compound & space group & theory & remark & result & lab value \\
\hline
Fr2LiEuAt6 & Fm-3m & r2SCAN+rVV10 & - & volume 46.8 Å³/atom & - \\
CaPd2Al2 & I4/mmm & r²SCAN & - & interband ε2 (0.5 eV) 52; interband ε2 (0.75 eV) 38; interband ε2 (1 eV) 39; interband ε2 (1.25 eV) 20; interband ε2 (1.5 eV) 13; interband ε2 (2 eV) 7.5 & - \\
Sr2Rh3Ir & R-3m & r²SCAN & - & site moments (Rh) 0.20 μB; site moments (Ir) 0.34 μB & - \\
K2CrMoN4 & P1 & r²SCAN & - & field gradient Vzz (Cr) -1.03 ×10²¹ V/m²; field gradient's asymmetry (Cr) 0.93; quadrupole coupling size (Cr) 3.75 MHz; highest NQR line (Cr) 2.13 MHz; field gradient Vzz (Mo) -0.68 ×10²¹ V/m²; field gradient's asymmetry (Mo) 0.28 & - \\
Rb2Na2BaF7 & C2/m & r²SCAN & - & formation energy -2.97 eV/atom & - \\
Cs3Tb2Br9 & R-3c & r2SCAN+rVV10 shifted to the HSE06 gap & 4f levels left out & onset of direct absorption at 1 per μm 5.33 eV; theoretical onset above band gap 0.22 eV; onset of direct absorption at 10 per μm 5.40 eV; direct absorption at 589 nm 0.00 per μm; efficiency of an ideal solar cell 0.5 μm thick by direct absorption 0.0 % & - \\
BaLuAgTe3 & Cmcm & r2SCAN+rVV10 & - & mean Bader charge (Ag) 0.00 e; mean Bader charge (Ba) 1.41 e; mean Bader charge (Lu) 1.83 e; mean Bader charge (Te) -1.08 e & - \\
LaMg4In15 & P4/mmm & r²SCAN & - & plasma frequency 5.86 eV; rms Fermi velocity 8.63 ×10⁵ m/s; resistivity times mean free path 13.2 ×10⁻¹⁶ Ω m²; lowest plasma frequency 4.80 eV; highest plasma frequency 6.32 eV; resistivity times mean free path along best axis 11.6 ×10⁻¹⁶ Ω m² & - \\
Rb3VOF5 & I4mm & r2SCAN+U & - & theoretical band gap 2.35 eV & - \\
Fe3O4F2 & C2/m & r2SCAN with spin–orbit coupling & - & magnetic anisotropy constant 0.49 MJ/m³; magnetic anisotropy energy 0.098 meV per magnetic atom & - \\
C4H10N4Si & P2_1 & r2SCAN+rVV10 & - & formation energy -0.11 eV/atom & - \\
Ba2PdPt4Ga3 & P-4m2 & r²SCAN & - & formation energy -0.78 eV/atom & - \\
4H-SiC & P63mc & r²SCAN & - & bulk modulus 228 GPa & bulk modulus = 220 GPa (4H, 300 K, adiabatic, from measured elastic constants) \\
PbZrS3 & Pnma & r2SCAN with spin–orbit coupling & - & valence spin splitting 0.00 meV; valence spin splitting coefficient α 0.00 eV Å; conduction spin splitting 0.00 meV; conduction spin splitting coefficient α 0.00 eV Å & - \\
Ca2PtGa3 & P6_3/mmc & r²SCAN & - & reflectance (450 nm) 52 %; reflectance (550 nm) 53 %; reflectance (633 nm) 58 %; reflectance (650 nm) 59 % & - \\
Rh2GeSb & Pmn21 & r²SCAN & - & mean Bader basin volume (Rh) 17.2 Å³; mean Bader basin volume (Ge) 14.9 Å³; mean Bader basin volume (Sb) 18.4 Å³ & - \\
La4SiPSe2 & P2/m & r2SCAN+rVV10 & - & states at the Fermi level per eV per atom of its element (La 5d) 0.40; states at the Fermi level per eV per atom of its element (La 4f) 0.056; states at the Fermi level per eV per atom of its element (Si 3p) 0.14; states at the Fermi level per eV per atom of its element (P 3p) 0.048; states at the Fermi level per eV per atom of its element (Se 4p) 0.048 & - \\
Y6Sn2SbSe3 & C2/m & r2SCAN+rVV10 & - & mean Bader charge (Y) 1.71 e; mean Bader charge (Sn) -1.94 e; mean Bader charge (Sb) -1.80 e; mean Bader charge (Se) -1.53 e & - \\
Mn3Ni20P6 & Fm-3m & r²SCAN & - & states at the Fermi level per eV per atom of its element (Mn 3d) 0.12; states at the Fermi level per eV per atom of its element (Ni 3d) 0.23; states at the Fermi level per eV per atom of its element (P 3p) 0.098 & - \\
WCoNi6 & Fmmm & r²SCAN & - & nearest neighbours (Ni–Ni) 2.45 Å; nearest neighbours (Co–Ni) 2.46 Å; nearest neighbours (W–Ni) 2.50 Å & - \\
Hf3V2Ga3 & P6_3/mcm & r²SCAN & - & mean Bader charge (Hf) 1.11 e; mean Bader charge (V) 0.65 e; mean Bader charge (Ga) -1.55 e & - \\
Ag3Zn2Ga4 & P3m1 & r²SCAN & - & states at the Fermi level per eV per atom of its element (Ag 4d) 0.044; states at the Fermi level per eV per atom of its element (Zn 3d) 0.006; states at the Fermi level per eV per atom of its element (Ga 4s) 0.11; states at the Fermi level per eV per atom of its element (Ga 4p) 0.25 & - \\
BaZnSbF7 & P21/c & r²SCAN & - & volume 14.7 Å³/atom & - \\
La2IrAgGa & P21/m & r²SCAN & - & nearest neighbours (Ir–Ga) 2.48 Å; nearest neighbours (Ag–Ga) 2.69 Å; nearest neighbours (La–Ir) 2.94 Å & - \\